Calculated properties

| Crystal | Symmetry | Case | Theory | Remark | Mean electron effective mass [electron masses] | measured |
|---|---|---|---|---|---|---|
| YScInN3 | P3m1 | - | r2SCAN | - | 0.49 | - |
| Sn2S3Se | Pm | +2% biaxial strain in the (100) plane | LDA | doubtful | 0.31 | - |
| Cd3Mg3S4Se2 | P3m1, No. 156 | - | PBE | - | 0.18 | - |
| Al4P3As | Amm2 | - | PW91 | - | 0.31 | - |
| zirconia (ZrO2) | P42/nmc, No. 137 | uniaxial [110] strain of +3% | PBE | - | 0.76 | - |
| Ge3Si3N8 | Cc | at 10 GPa | PBE | - | 0.41 | - |
| ordered ZnS0.5Se0.5 | P3m1, No. 156 | uniaxial [11-20] strain of -1.5% | PBEsol | - | 0.13 | - |
| MgZn2O3 | Cmc21 | -2% biaxial strain in the (010) plane | PBE | - | 0.24 | - |
| tungsten disulfide (WS2) | P63/mmc, No. 194 | - | GFN1-xTB (tight binding) | doubtful | 0.87 | - |
| Hf3S4Se2 | - | freestanding sheet | GLLB-SC | doubtful | 0.44 | - |
| ordered Mg0.5Hg0.5S | P-4m2, No. 115 | - | r2SCAN | - | 0.18 | - |
| InAl3N4 | Cm | +1.5% uniaxial strain along [010] | PBEsol | - | 0.23 | - |
| ScInNb2O8 | P2, No. 3 | +4.5% shear deformation between [001] and [010] | PBE | - | 1.86 | - |
| Sr2PbZrO6 | Fm-3m | at 2.5 GPa | r2SCAN | - | 0.38 | - |
| titanium dioxide (TiO2) | Fd-3m, No. 227 | under biaxial strain of -2.25% in the (110) plane | RPBE | - | 0.98 | unstrained TiO2 (anatase, I41/amd): electron mass 1 m_e (smallest effective mass, slightly oxygen-deficient) |
| Mg2Zn4Se3Te3 | P3m1, No. 156 | - | PBE | - | 0.12 | - |
| Li2TaNbO6 | R3 | +3% uniaxial strain along [0001], other dimensions held | PBE | doubtful | 1.47 | - |
| In3GaAl2N6 | Cm, No. 8 | (100)-plane biaxial strain: +2%, cell clamped out of plane | PBE | - | 0.10 | - |
| K4PbCTe | R3m | - | PBE+D3(BJ) | - | 1.57 | - |
| CaZn2N2 | P-3m1 | - | PBE | - | 0.10 | - |
| Al3PAs2 | P3m1, No. 156 | at the lattice parameters of Ga3PAs2 | WC | - | 0.32 | - |
| NaInF4 | R-3m | - | PBE | - | 0.56 | - |
| In2GaAlO6 | R3 | +2% biaxial strain in the (0001) plane | PBEsol | - | 0.21 | - |
| ordered W0.25Mo0.75S2 | Pmm2, No. 25 | under biaxial strain of +3% in the (010) plane | optB86b-vdW | - | 0.59 | - |
| CaMg2PBi | P3m1, No. 156 | (11-20)-plane biaxial strain: +3.6%, cell clamped out of plane | LAK | - | 0.14 | - |
| CsRbMgSe2 | P-4m2 | - | LDA | - | 0.33 | - |
| W2Mo2Se7Te | Pm, No. 6 | - | GFN1-xTB (tight binding) | doubtful: it relaxed to a cell whose proportions differ from the given one's by over 8% | 0.69 | - |
| BaMnO3 | R3m | - | PBEsol | - | 2.37 | - |
| Ga4TeSeS2 | P3m1, No. 156 | - | r2SCAN+D3(BJ) | - | 0.17 | - |
| ordered Mg0.5Zn0.5O | Cm, No. 8 | - | vdW-DF-cx | - | 0.26 | - |
| Mg2TiGeO6 | R3, No. 146 | - | vdW-DF-cx | - | 1.35 | - |
| K4PbCS | R3m | - | PBE+D3(BJ) | - | 1.81 | - |